First-principles data

Compound & Space group & System & Functional & Result & experiment \\
\hline
GaAgO$_2$ & P3m1, No. 156 & - & SevenNet-0 (machine-learned potential) & lowest optical phonon frequency at Γ (imaginary shown as negative) 32.76 1/cm & - \\
antifluorite Li2S & Fm-3m & - & mBJ & computed largest gap near E$_F$ 4.796 eV; computed highest occupied to lowest unoccupied eigenvalue gap 4.796 eV & - \\
rock-salt CsCl & Fm$\bar{3}$m, No. 225 & tellurium at the chlorine position, substitution level 1/16 & LDA & computed largest gap near E$_F$ 2.817 eV; computed highest occupied to lowest unoccupied eigenvalue gap 0.000 eV & undoped CsCl (Pm-3m): band gap = 8.3 eV \\
ordered InSe$_{0.625}$S$_{0.375}$ & Cm, No. 8 & - & PBE+D3(BJ) & heat of formation -0.53 eV/atom & - \\